First-principles data

r2SCAN+rVV10 gives Ca2SeI2 (space group R-3m) a calculated band gap of 3.2 eV.
r²SCAN predicts that Fe4Ni5Ge3 (space group P4/mmm) has a calculated band gap of 0.0 eV.
GW (G₀W₀@r2SCAN) predicts that TlLuTeSe (space group P21/m, No. 11) (start: r²SCAN) has a calculated band gap of 2.1 eV.
HSE gives La2CeO5 (space group C2/c, No. 15) a calculated band gap of 4.2 eV.
r2SCAN+rVV10 predicts that K2BeCl4 (space group Fd-3m, No. 227) has a calculated band gap of 5.1 eV.
HSE gives Na2SbBr5 (space group C2) a calculated band gap of 2.0 eV.
HSE gives fergusonite lutetium tantalate (space group C2/c, No. 15) a calculated band gap of 5.8 eV.
r²SCAN predicts that V3SiN (space group Cmcm, No. 63) has a calculated band gap of 0.0 eV.
r²SCAN gives Tl2Cr9MoS16 (space group P-1, No. 2) a calculated band gap of 0.8 eV.
r²SCAN predicts that Sr2CrRuO6 (space group C2/m, No. 12) has a calculated band gap of 0.6 eV.
GGA-PBE predicts that ZrI2Cl2 (space group Cmmm) has a calculated band gap of 1.4 eV.
GGA-PBE gives cobalt pentlandite (Co9S8) a calculated band gap of 0.0 eV. In the lab, it shows a band gap of 0 eV (metallic, no gap).